Calculated properties

Task: estimate the DFT (r2SCAN) result for the La-Y-Rh compound LaYRh₄ (F-43m).
Answer: reflectance (450 nm) 56 %, reflectance (550 nm) 59 %, reflectance (633 nm) 69 % and reflectance (650 nm) 68 %

Q: What does DFT (r2SCAN) give for the strontium magnesium ruthenium oxide Sr₆MgRu₂O₁₂ (C2/m)?
A: The elastic constant (C46) is 0.0 GPa.

Task: estimate the DFT (r2SCAN) result for the chromium thorium nitride CrTh₂N₃ (Immm).
Answer: nearest neighbours (Cr–N) 1.94 Å and nearest neighbours (Th–N) 2.43 Å

Q: What does DFT (r2SCAN) give for the Mn-Sn compound Mn₂Sn (P6₃/mmc)?
A: The reflectance (450 nm) is 45 %, the reflectance (550 nm) is 51 %, the reflectance (633 nm) is 56 % and the reflectance (650 nm) is 57 %.

Q: What does DFT (r2SCAN) give for Ce₂Te₄O₁₁Cl₂ (P-1)?
A: The hole mass (at 12° from [101]) is 0.80 m_e, the hole mass (at 8° from [1−1−1]) is 1.3 m_e and the hole mass (at 9° from [110]) is 2.5 m_e.

Task: estimate the DFT (r2SCAN) result for the Mn-Ir-Pd-Al compound MnIrPdAl (I-4m2).
Answer: electrons per atom (filled shells, Mn 3d) 5.5, band centre from the Fermi level (filled shells, Mn 3d) -3.21 eV, electrons per atom (filled shells, Ir 5d) 8.3, band centre from the Fermi level (filled shells, Ir 5d) -3.11 eV, electrons per atom (filled shells, Pd 4d) 9.3 and band centre from the Fermi level (filled shells, Pd 4d) -3.95 eV

Task: estimate the r2SCAN+U+rVV10 shifted to the HSE06 gap result for CsMoH₂Cl₈ (P-1).
Answer: refractive index at 589 nm (at 42° from c) 2.42, refractive index at 589 nm (at 55° from b) 2.51 and refractive index at 589 nm (at 41° from a) 2.61

Task: estimate the DFT (r2SCAN) result for the Zr-In-Sn compound Zr₅InSn₃ (P6₃/mcm).
Answer: volume 22 Å³ per atom

Q: What does DFT (r2SCAN) give for the nickel zirconium sulfide NiZr₂S₄ (C2/m)?
A: The nearest neighbours (Ni–S) is 2.38 Å and the nearest neighbours (Zr–S) is 2.55 Å.

Task: estimate the r2SCAN+rVV10 result for the cesium gold telluride Cs₃AuTe (P2₁/m).
Answer: mean Bader basin volume (Cs) 41.9 Å³, mean Bader basin volume (Au) 39.0 Å³ and mean Bader basin volume (Te) 62.4 Å³

Q: What does r2SCAN+rVV10 give for the In-Sn-Bi compound In₂Sn₅Bi₂ (C2/m)?
A: The unscreened plasma energy of free electrons is 6.63 eV, the least unscreened plasma energy over polarisations is 5.39 eV, the lowest plasmon is 13.29 eV, the plasmonic quality −ε1/ε2 at 633 nm is 0.97, the sunlight absorbed by an opaque piece is 17 % and the daylight through a 10 nm film is 10 %.

Task: estimate the DFT (r2SCAN) result for the Ca-Ag-Al compound Ca₃Ag₂Al₉ (Immm) (remark: metallic, and in good metals electrons carry most of the heat).
Answer: bulk over shear modulus 1.33, longitudinal sound speed 6.24 km/s, transverse sound speed 3.82 km/s, mean sound speed 4.22 km/s, Debye temperature 463 K and minimum lattice thermal conductivity 1.0 W/(m K)